First-principles data

Calculations on Al on Si's site next to B on C's site in 4H-SiC (P63mc) (4H polytype, charge +1, spin 1/2, on the hexagonal site of Si and the quasi-cubic site of C, about Cs symmetry, nucleus: C with 4 Si at 1.89 to 1.91 Å, 2.85 Å from the atom with the most spin, mean of 2 alike) with HSE06 hybrid DFT (remark: this charge is never the stable one; probably depends on the cell's size) yield a principal ¹³C hyperfine value (smallest in size) of 1.38 MHz, a principal ¹³C hyperfine value (middle in size) of 1.84 MHz, a principal ¹³C hyperfine value (largest in size) of 14.4 MHz and a core-polarization part of the isotropic ¹³C hyperfine coupling of -4.86 MHz.